amorphous SiO2, reaction Si-O + HCl → Si-Cl + H-O of one molecule with one Si-O bond, at one 1.63 Å bond picked for a low product, with the attacked Si bonded to 4 O, and the leaving O to 2 Si at an angle of 143° to the bond / PBE0-D3(BJ) on r2SCAN+rVV10 geometries (remark: a learned potential made the glass) / calculated band gap at Γ of the host cell before the molecule is added 8.24 eV / calculated HOMO–LUMO gap of the reactant-complex cell at Γ 7.86 eV / calculated electronic gap of the cell at k = 0 in the transition state (TS) 7.07 eV / calculated product-state energy gap of the cell at the Gamma point 7.88 eV
amorphous InGaZnO4 (cooled at 270 K/ps), O atom (bonded to 2 Ga and 1 Zn at 1.86 to 1.96 Å), defect-free, quenched sample 1 / r2SCAN with semicore states (remark: such values missed their lab check; a learned potential made the glass) / C_Q(¹⁷O) 5.44 MHz
HfO2(-111) (monoclinic, fluorinated, F coverage 18.3 nm⁻²), surface F atom (bonded to Hf; 0.5 Å below the adsorbate-free surface's top heavy atom) beside intact adsorbed RuO4, areal coverage of 0.76 per square nanometer / r2SCAN on r2SCAN+rVV10 geometries (remark: the surface is metastable, as it has a lower form; a bond of the surface opens) / initial-state Bader charge of F (no core hole) -0.68 e / final-state Bader charge of F, including the core-hole charge 0.04 e
reaction Ru(tmm)(CO)3* → Ru(CO)3* + tmm* on Ru(0001) precovered with 7.5 H per nm², 1.59 nm² cell, tmm: trimethylenemethane / optB88-vdW//rev-vdW-DF2 (remark: the same calculation in rev-vdW-DF2 missed its lab check on clean surfaces' barriers; DFT didn't follow the whole path) / transition-state energy relative to the gas-phase reactant -2.48 eV